Calculated properties

crystal	system	theory	remark	⁷¹Ga C_Q [MHz]	quadrupolar asymmetry parameter η$_{Q}$
amorphous InGaZnO$_{4}$	Ga atom (bonded to 4 O; 2.73 Å from the defect) at interstitial H (charge +1; as a hydroxyl; nearest metals In at 2.5 Å, In at 2.7 Å, Ga at 2.7 Å, Ga at 2.9 Å and In at 3.1 Å)	r²SCAN	such values missed their lab check; a learned potential made the glass	9.4	0.38